First-principles data

Ce2SiO4Te (Pbcm); HSE06; theoretical band-gap energy: 2.9 eV
La-Mg-Ru compound La₂Mg₃Ru₂ (C2/m); r2SCAN; width of the photon-energy range with hyperbolic dispersion: 0.00 eV; mean ε2 over 800–2500 nm (interband only, no Drude term): 41
HfTaNb6 (Amm2); r2SCAN (remark: metallic, and in good metals electrons carry most of the heat); K/G: 4.69; speed of longitudinal sound waves: 4.55 km s⁻¹; v_t: 1.85 km s⁻¹; v_m: 2.10 km s⁻¹; θ_D: 236 K; lower limit of lattice thermal conductivity: 0.66 W m-1 K-1
Sr₂LaPuO₆ (strontium lanthanum plutonium oxide) (P2₁/c); r²SCAN+U; average volume of strontium atoms by Bader partitioning: 17.3 Å3; average volume of lanthanum atoms by Bader partitioning: 18.5 Å3; average volume of plutonium atoms by Bader partitioning: 14.7 Å3; average volume of oxygen atoms by Bader partitioning: 15.7 Å3
Dy₂O₂(CN₂) (P3̄m1); r2SCAN; occupation n_2p per N atom: 3.9; occupied N 2p band centre relative to the VBM: -2.93 eV
Na₃SrNp₂S₆ (sodium strontium neptunium sulfide) (C2/m); r2SCAN; magnitude of m_s(Np) with SOC: 3.14 μ_B; total spin magnetic moment with spin-orbit coupling: 6.73 μB per formula unit
Ca₆AsP₂N (P2₁/c); r2SCAN; electron band mass: 0.49 m0
MgVP₄O₁₂ (C2/c); r²SCAN+U shifted to the HSE06 gap; photon energy hν at the 1 per micron onset of direct absorption: 4.77 eV; theoretical onset–gap separation (E_onset − E_gap): 0.88 eV; photon energy hν at the 10 per micron onset of direct absorption: 8.67 eV; α_dir(589 nm): 0.00 per μm; ideal solar cell efficiency for a 0.5 μm thick absorber with direct absorption only: 0.0 %